DFT results

formula  space group  system  theory  ΔE_f [eV/atom]
Zr5W9B9  Cmcm  no spin  r2SCAN meta-GGA  -0.6
YNiRuIrPdZn  Cm  -  r2SCAN meta-GGA  -0.5
YBiIrO5  P-1  -  r²SCAN+rVV10  -1.9
Cd3Cu7Ni5Sc3  P63mc  -  r²SCAN+rVV10  -0.3
AlGaGeO5  Pnnm  -  r2SCAN meta-GGA  -2.3
GeBN2Cl  P3  -  r²SCAN+rVV10  -0.9
PtNi2O4  P4122  -  r²SCAN+U  -1.0
Cu3Ge  P63/mmc  -  r2SCAN meta-GGA  0.0
ZnGa2SiN4  Pna21  -  r2SCAN meta-GGA  -0.8
LaSc3O6  P21/c  no spin  r²SCAN+rVV10  -3.9
CuCo2Ge3  P63/mcm  -  r2SCAN meta-GGA  0.0
Fe5AgO8  P4332  -  r²SCAN+U  -1.5